First-principles data

Formula & Space group & Theory & Remark & Result \\
\hline
rhombohedral SrUCl₆ & R-3, rhombohedral & r2SCAN+U & - & μ_0M_s 0.092 T \\
tetragonal YAg₈ & I4/mmm, tetragonal & r²SCAN & - & volume 18.6 Å3/atom \\
TlYBi2O6 & R3 & r2SCAN shifted to the HSE06 gap & - & direct absorption onset at α = 1 μm⁻¹ 3.81 eV; calculated E_onset − E_g 0.18 eV; direct absorption onset at α = 10 μm⁻¹ 3.82 eV; direct-transition absorption coefficient α(589 nm) 0.00 per μm; photovoltaic efficiency limit of a 0.5 μm film from direct optical transitions 0.2 % \\
monoclinic cadmium metaphosphate & C2/c, monoclinic & r²SCAN & - & calculated smallest direct gap 4.93 eV \\
triclinic C₁₀H₁₀BrClN₂OS & P-1, triclinic & r2SCAN+rVV10 & - & electron DOS effective mass 2.5 m0; effective density of states at the conduction band edge at 300 K 9.6e+19 per cm³; energy offset of the second conduction band from the first 0.00 eV; effective mass of holes 6.9 m0; m_dh* 4.6 m0; N_v at 300 K 2.5e+20 per cm³ \\
CaZn2(OH)6·2H2O & P21/c & r²SCAN & - & electron m* (∥ b) 0.46 m0; electron effective mass at 5° from the c axis 0.48 m0; electron effective mass at 5° from the normal to the bc plane 0.50 m0 \\
monoclinic SmCoC₂ & Cc, monoclinic & r²SCAN & - & unscreened plasma frequency 0.77 eV; √⟨v_F²⟩ 1.37 ×10⁵ m/s; bulk resistivity × electron mean free path 124 ×10⁻¹⁶ Ω m²; plasma frequency along the direction where it is lowest 0.52 eV; ω_p,max 0.89 eV; ρλ product along the best axis 92.7 ×10⁻¹⁶ Ω m² \\
triclinic BaAg₂SnTeSe₃ & P1, triclinic & r2SCAN+rVV10 & - & volume 29.1 Å3/atom \\
monoclinic Nb₂PtSe₂S₄ & C2/m, monoclinic & r2SCAN+rVV10 & - & average Bader volume of Pt 19.6 Å³; average Bader volume of Nb 12.0 Å³; average Bader volume of Se 24.9 Å³; average Bader volume of S 22.4 Å³ \\
monoclinic Au₇Al₅ & C2/m, monoclinic & r²SCAN & - & density of electronic states at ε_F 0.28 per eV per atom \\
triclinic Sr₃PaV₂O₉ & P1, triclinic & r2SCAN+U & Some of its fitted couplings may be false, so none of these values can be relied on & Θ_CW 123 K \\
orthorhombic LaAu₂Zn₄ & Cmmm, orthorhombic & r²SCAN & - & interband contribution to ε_2 at 0.5 eV 52; interband contribution to ε_2 at 0.75 eV 37; interband contribution to ε_2 at 1 eV 37; interband contribution to ε_2 at 1.25 eV 27; interband contribution to ε_2 at 1.5 eV 24; interband contribution to ε_2 at 2 eV 20 \\